Calculated properties

Crystal & Space group & Theory & Remark & Magnetic moment [Bohr magnetons per atom] \\
\hline
CaIn$_{2}$TeSe$_{6}$ & C2/m, No. 12 & r2SCAN+rVV10 & - & 0.00 \\
HgCd$_{4}$ZnTe$_{2}$Se$_{4}$ & C2, No. 5 & r2SCAN+rVV10 & - & 0.00 \\
KCa$_{4}$Hg$_{2}$GaC$_{16}$ & P3m1, No. 156 & r2SCAN+rVV10 & - & 0.00 \\
K7Pb4CuI16 & Pm & HSEsol & - & 0.00 \\
Ba$_{2}$(O$_{2}$)$_{2}$·H$_{2}$O & Fmm2, No. 42 & r2SCAN meta-GGA & - & 0.00 \\
V$_{4}$Os & P4$_{2}$/mmc, No. 131 & r2SCAN meta-GGA & - & 0.00 \\
B$_{9}$C$_{2}$N$_{9}$ & Cm, No. 8 & r2SCAN meta-GGA & - & 0.00 \\
Ag$_{2}$CdSnTe$_{2}$Se$_{2}$ & Fmm2, No. 42 & r2SCAN+rVV10 & - & 0.00 \\
Ir$_{3}$Zn$_{2}$Al$_{2}$ & I4/mmm, No. 139 & r2SCAN meta-GGA & - & 0.00 \\
Li$_{2}$MgO$_{2}$ & Pmma, No. 51 & HSE06 hybrid DFT & - & 0.00 \\
K4Ti9Sb6Te6 & R-3m & r2SCAN+rVV10 & the magnetic order is undecided & 0.05 \\
HgAl2S4 & I-4 & r2SCAN+rVV10 & - & 0.00 \\